crystal	symmetry	system	measured	method	result
tetragonal Cd₂SeTe	P-4m2	-	-	Stillinger-Weber (force field)	lowest optical phonon at the zone centre (negative if imaginary) 88.54 cm⁻¹
LaAlO3	P3m1	-	LaAlO3 (R-3c): refractive index 2 (single crystal, at 611 nm); LaAlO3 (phase not stated): electronic permittivity 4	GGA-PBEsol	lowest optical phonon at the zone centre (negative if imaginary) 109.5 cm⁻¹; mean electronic relative permittivity 4.673; long-wavelength refractive index (mean over directions) 2.162; birefringence (extraordinary less ordinary index) -0.111
orthorhombic CsKCl₂	Cmcm	-	-	PET-MAD-S 1.6 (machine-learned potential)	lowest optical phonon at the zone centre (negative if imaginary) 29.86 cm⁻¹
1T-NiTe₂	P-3m1	(10-10) in-plane biaxial strain of +1.5%	-	LDA	lowest optical phonon at the zone centre (negative if imaginary) 83.05 cm⁻¹
cubic Laves phase ZrZn₂	-	-	-	GGA-PBE	lowest optical phonon at the zone centre (negative if imaginary) 95.72 cm⁻¹
cubic SnS₂	Fd-3m	-	-	LDA	lowest optical phonon at the zone centre (negative if imaginary) 55.56 cm⁻¹
GaS	-	two-dimensional (2D) nanosheet, with the lattice vectors of GaSe	-	r2SCAN+D3(BJ)	lowest optical phonon at the zone centre (negative if imaginary) 72.01 cm⁻¹
orthorhombic ZnHgSTe	Pmm2	-	-	LDA	lowest optical phonon at the zone centre (negative if imaginary) 30.60 cm⁻¹